Computed values

Compound & Case & Method & Remark & Result \\
\hline
isolated neutral Ne–Br atom pair & lowest electronic state found, relative to the separate atoms & scalar-relativistic MP2 & not checked against measurements & interaction energy (0.45 Å apart) 972.7 eV; interaction energy (0.5 Å apart) 724.6 eV; interaction energy (0.6 Å apart) 425.4 eV; interaction energy (0.7 Å apart) 252.4 eV; interaction energy (0.8 Å apart) 149.3 eV; interaction energy (0.9 Å apart) 90.09 eV \\
reaction SiH4* + Cl* → SiH3* + HCl* on Sc/Si-terminated ScSi(010) (axes c < a < b) & - & RPBE//rev-vdW-DF2 & the program warned about an electronic state; freeing the products takes more than this barrier; probably too high; no saddle, and the path may rise further; a reactant or product has no intact minimum & energy of the proposed path's top above the separately adsorbed reactants 2.58 eV \\
fluorinated rutile GeO2(110), with 5.6 terminal F and 5.6 bridging F per nm² & etch step *GeF2 + HF(g) → *GeF2-F + H (on 1 O) (HF splitting its H-F bond), at a site with one Ge that starts bonded to O at 1.84, O at 1.84, O at 1.86, O at 1.86, F at 1.92 and F at 1.92 Å, 1.07 nm² cell & r2SCAN+rVV10 & other bonds change too; sensitive to the slab's thickness & zero-point correction to the activation barrier (from the adsorbed state) -0.04 eV; zero-point correction to the transition-state energy (relative to the separated reactants) 0.02 eV \\
NH$_2$-adsorbed α-cristobalite SiO$_2$ (101) surface, 4.9 single silanol groups/nm² & coverage 0.61 per nm², intact & r2SCAN+rVV10 & - & net Bader charge on the adsorbate 0.05 e; vacuum level shift on adsorption -0.32 eV; magnitude of the adsorbate's Hirshfeld spin moment 0.98 μB \\
gas-phase conversion of Rh(acac) to RhH$_2$(acac) by oxidative addition of H$_2$ & acac: acetylacetonate & transition-state theory with Eckart tunneling on r2SCAN-D4//ωB97X-D3(BJ) & the same calculation in ωB97M-V missed its lab check on rates; in ωB97M-V at 300 °C it's limited by collisions, so only an upper bound; a ground state's spin is unsure; a lower saddle may exist; needs a change of spin, so may be far slower; overstated, as the saddle lies below the reactants; may be far slower at low pressure & log10 of the rate constant in cm³ molecule⁻¹ s⁻¹ (100 °C, singlet path, high-pressure limit) -8.8; log10 of the rate constant in cm³ molecule⁻¹ s⁻¹ (200 °C, singlet path, high-pressure limit) -8.8; log10 of the rate constant in cm³ molecule⁻¹ s⁻¹ (300 °C, singlet path, high-pressure limit) -8.7; log10 of the rate constant in cm³ molecule⁻¹ s⁻¹ (400 °C, singlet path, high-pressure limit) -8.7 \\
a-In–Ga–Zn–O with cation ratio In:Ga:Zn = 2:1:1 & O atom (bonded to 3 In; 3.07 Å from the defect) at an O vacancy holding two H (charge 0; as two H on metals; the missing O was bonded to 4 In; nearest metals In at 1.9 Å, In at 2.4 Å, In at 2.6 Å, In at 3.5 Å and In at 3.6 Å) & LAK on r2SCAN geometries & such values missed their lab check; a learned potential made the glass; includes a lasting rearrangement of the glass & quadrupole coupling C_Q of ¹⁷O 3.99 MHz \\
amorphous oxide of Ga and Zn in the atomic ratio 2:1 & O atom (bonded to 2 Ga and 1 Zn; 3.50 Å from the defect) at an O vacancy holding one H (charge +1; as H on metal; the missing O was bonded to 2 Ga and 1 Zn; nearest metals Ga at 1.8 Å, Zn at 2.0 Å, Ga at 2.5 Å, Zn at 3.1 Å and Ga at 3.3 Å) & r²SCAN & such values missed their lab check; a learned potential made the glass & quadrupole coupling C_Q of ¹⁷O 4.60 MHz; field-gradient asymmetry η 0.74 \\
gaseous TaO⁺ & cation of: tantalum monoxide & ωB97M-V//ωB97X-D3(BJ) & - & ground-state spin multiplicity 3 \\
reaction 3 Rh(C2H4)2Cp(g) + 4 SiH3N(CH3)2(g) → Rh3Si4(s) + 3 CpH(g) + 4 CH3NCH2(g) + 6 C2H4(g) + 13/2 H2(g) & - & CCSD(T) with measured sublimation enthalpies and rev-vdW-DF2's formation energy of the solid & - & reaction enthalpy at 298 K 0.05 eV \\
the aqueous reaction HCl + Zn(OH)(OSn(OH)3)(H2O)2 → Sn(OH)4 + ZnCl(OH)(H2O)2 & undissociated molecules at 1 mol/L in pure water, no explicit solvent & DLPNO-CCSD(T)/CBS//B3LYP-D4 plus ωB97M-V/SMD solvation & checked against only a few measurements & Gibbs energy of reaction at 25 °C -103.6 kJ/mol \\
Mo(CH$_2$CCH$_2$)* → Mo* + CH$_2$CCH$_2$* on the Mo(321) surface & - & optB88-vdW//rev-vdW-DF2 & this method puts whole depositions too far uphill & reaction energy (each species adsorbed separately) 0.09 eV \\
InP & Ge on the In site, charge +1, no free-carrier scattering, 1e20 defects/cm³, 300 K, relaxation-time approximation & HSE06 (partly with r2SCAN force constants) + T-matrix and Boltzmann transport & the same calculation in r2SCAN missed its lab check on dopants that give free carriers; the defect's scattering is probably a little low & phonon frequency (below which 50% of the heat is carried) 1.4 THz; phonon mean free path (below which 50% of the heat is carried) 730 nm \\